## amorphous SiO2 with 4.1 OH per nm², reaction (O)2Zr(NMe2)2* + H2O → (O)2Zr(NMe2)(OH)* + HNMe2 (co-reactant's ligand exchange; following O-H* + Zr(NMe2)4 → O-Zr(NMe2)3* + HNMe2 and then O-H* + O-Zr(NMe2)3* → (O)2Zr(NMe2)2* + HNMe2; the grafted Zr is bonded to two O and one OH of the surface), 1.45 nm² cell
transition-state theory on rev-vdW-DF2//r2SCAN+rVV10 results
remark: r2SCAN+rVV10 missed its lab check on barriers; a barrierless path may exist; one patch of a glass that a learned potential made
decadic logarithm of the rate of passage over the barrier (s⁻¹ per empty site) starting from gas at 1 Torr and 300 °C: 5.0
decadic logarithm of the rate of passage over the barrier (s⁻¹ per empty site) starting from gas at 1 Torr and 400 °C: 4.5
base-10 logarithm of the forward reaction rate constant (s⁻¹) from the adsorbed complex at 100 °C: 8.6
base-10 logarithm of the forward reaction rate constant (s⁻¹) from the adsorbed complex at 200 °C: 9.5
base-10 logarithm of the forward reaction rate constant (s⁻¹) from the adsorbed complex at 300 °C: 10.1
base-10 logarithm of the forward reaction rate constant (s⁻¹) from the adsorbed complex at 400 °C: 10.5

## Mg-substituted ZnS in the rocksalt structure (Mg cation-site fraction 33.3%), zero external stress, random alloy modelled by one Zn32Mg16S48 SQS
DFT (LDA) results
remark: not checked against measurements
lattice parameter a: 5.026 Å

## formation of SiH(CH3)2(N(CH3)2) and GeH3CH3 by gas-phase ligand metathesis of Si(CH3)3(N(CH3)2) with GeH4
transition-state theory with Eckart tunneling on PW6B95-D3(BJ)//ωB97X-D3(BJ) results
remark: not checked against measurements
log₁₀[k∞(100 °C)/(cm³ molec⁻¹ s⁻¹)]: -57.5
log₁₀[k∞(200 °C)/(cm³ molec⁻¹ s⁻¹)]: -48.4
log₁₀[k∞(300 °C)/(cm³ molec⁻¹ s⁻¹)]: -42.4
log₁₀[k∞(400 °C)/(cm³ molec⁻¹ s⁻¹)]: -38.2

## bare Cu(111) surface, C atom (bonded to 3 H and Si; one of 3 alike) of intact adsorbed SiMe3(NH2), adsorbed at an areal density of 1.14/nm²
r2SCAN+rVV10 results
smallest bond length d(C–H): 1.09 Å
d_max(C–H): 1.10 Å
bond length d(C-Si): 1.86 Å
vertical distance above the highest heavy atom of the adsorbate-free surface: 3.3 Å

## tellurobismuthite (Bi2Te3), tantalum interstitial (Ta_i)
DD-RSH-CAM results
remark: a lower state may be missing; a further charge may be stable; this method missed its lab check
lowest stable net charge: 0.00 e

## [Bi(C2H7NO)(OH)(H2O)3]2+ cation in aqueous media, pentagonal pyramidal, singlet, ligand bound by 1 alcohol OH and 1 amine N, protonated at coordinated alcohol O; ligand, in any protonation state: ethanolamine
ωB97M-V/SMD//B3LYP-D4 with no outer waters results
E(HOMO): -10.523 eV
energy of the lowest unoccupied molecular orbital (which may be diffuse): 0.532 eV
ΔE_solv (continuum model): -886.1 kJ mol⁻¹
dipole moment (origin at the center of mass): 5.56 D

## OH adsorbate on molybdenum (321) with ethylbenzene preadsorbed at an areal density of 1.2 nm⁻², 1.67 nm² cell, PhEt: ethylbenzene
r2SCAN+rVV10//rev-vdW-DF2 results
remark: the same calculation in rev-vdW-DF2 missed its lab check on clean surfaces
ΔEf [H2O(g)/H2(g) reference]: -1.95 eV

## hydroxylated monoclinic HfO2(-111), with 2.3 terminal OH and 2.3 bridging OH per nm², reaction O-SiH3* + H2O → O-SiH2(OH)* + H2 (co-reactant's ligand exchange; following O-H* + SiH3(NiPr2) → O-SiH3* + HNiPr2; the grafted Si is bonded to two O of the surface), 1.31 nm² cell
r2SCAN+rVV10 results
vacuum-referenced highest occupied level of the unreacted slab: -6.79 eV
E_LUMO of the slab vs. vacuum (before the step): -2.40 eV
E_HOMO (slab, vs. vacuum, after reaction, any gas product removed): -6.70 eV
lowest unoccupied orbital energy of the slab on the vacuum scale after the step, once any gaseous product has left: -2.17 eV

## the reaction CH3OH* → CH3O* + H* on Ru(0001) precovered with 2.9 CH2CHCH2 per nm², 1.02 nm² cell
RPBE//rev-vdW-DF2 results
forward activation barrier from the adsorbed reactant: 0.96 eV
reverse Ea relative to isolated adsorbed products: 1.07 eV

## polar orthorhombic (Pca21) ZrO2 with Sc on 12.5% of the cation sites and W on 6.25% of the cation sites, no applied stress, random alloy modelled by one Zr26Sc4W2O64 SQS, single-domain, axis convention: 1 the longest axis, 3 parallel to P on the fluorite-referenced branch
hybrid DFT (HSE06) results
remark: not checked against measurements
piezoelectric stress constant e33: -1.84 C m⁻²
piezoelectric stress constant e31: -2.99 C m⁻²
piezoelectric stress constant e32: -2.12 C m⁻²
piezoelectric stress constant e15: -0.55 C m⁻²
piezoelectric stress constant e24: 0.43 C m⁻²

## pristine W(110), band of the wag of CH2 bonded to C and Ru (2 modes per cell) at the reacting site after the step Ru(dmbd)(CO)3 → Ru(dmbd)(CO)2* + CO* (dmbd = 2,3-dimethylbutadiene), cell covering 1.1 square nanometres
r2SCAN+rVV10 results
remark: the product may have lower forms
relative contribution of the named vibration to the band: 73 %

## one H2 molecule on free-standing graphene with a divacancy rebuilt as three pentagons and three heptagons
RPBE-D3(0) on r2SCAN+rVV10 geometries results
remark: r2SCAN+rVV10 missed its lab check on the few such cases measured; the molecule can also react with the sheet
physisorption energy E_phys (negative if exothermic): -0.059 eV

## amorphous In-Ga-Zn oxide (In:Ga:Zn = 3:2:1), Zn atom (bonded to 4 O; 2.53 Å from the defect) at interstitial H (charge +1; as a hydroxyl; nearest metals Ga at 2.3 Å, Zn at 2.5 Å, Ga at 2.7 Å, In at 2.7 Å and Ga at 3.0 Å)
DFT (r2SCAN) results
remark: not checked against measurements; a learned potential made the glass; without the cell's charged background, about 0.2 eV higher per unit of positive charge; with the core hole its sign may differ
Zn 1s BE shift (initial state only) vs. mean Zn BE of the defect-free film: 0.43 eV
Zn 1s binding energy shift without final-state effects, relative to the same atom in the absence of the defect: 0.12 eV

## 4H-SiC, titanium–magnesium complex (TiSi–MgSi), 4H polytype, charge 0, spin 1, on the quasi-cubic site of Si and the quasi-cubic site of Si, about C1 symmetry, nucleus: C with 3 Si at 1.83 to 1.85 Å and 1 Mg at 2.12 Å, 3.43 Å from the atom with the most spin
hybrid DFT (HSE06) results
remark: the ground state is unsure
smallest-magnitude principal value of the ¹³C hyperfine tensor: 2.69 MHz
principal ¹³C hyperfine coupling constant of intermediate magnitude: 3.71 MHz
largest-magnitude principal value of the ¹³C hyperfine tensor: 40.3 MHz
core-polarization correction to the ¹³C Fermi-contact hyperfine coupling: -14.6 MHz

## CeO2 in Fm-3m, No. 225, fluorite structure, (001)[100] shear, other stress components relaxed
DFT (r2SCAN) results
energy increase ΔE relative to the unsheared crystal at 1.4% shear strain: 0.4 meV/atom
energy increase ΔE relative to the unsheared crystal at 3.5% shear strain: 2.8 meV/atom
energy increase ΔE relative to the unsheared crystal at 7% shear strain: 11.2 meV/atom
energy increase ΔE relative to the unsheared crystal at 10.5% shear strain: 25.3 meV/atom
energy increase ΔE relative to the unsheared crystal at 14% shear strain: 44.9 meV/atom
energy increase ΔE relative to the unsheared crystal at 17.5% shear strain: 69.8 meV/atom

## antipolar o-ZrO2 (210) film (Pbca, freestanding, 8 cation layers thick), planes indexed using lattice constants 10.1, 5.3, 5.1 Å, after adsorption of 3 H2O on each face of the 74 Å² cell
r2SCAN+rVV10 results
remark: not checked against measurements
⟨d_bond⟩ in cation layer 1 from the surface (both faces averaged): 2.105 Å
⟨d_bond⟩ in cation layer 2 from the surface (both faces averaged): 2.149 Å
⟨d_bond⟩ in cation layer 3 from the surface (both faces averaged): 2.147 Å
⟨d_bond⟩ in cation layer 4 from the surface (both faces averaged): 2.151 Å